Calculated properties

[r2SCAN] Pt3In7 (Im-3m), Al substituting for Pt, 1 in 12 (remark: doubtful): substitution energy = 2.04 eV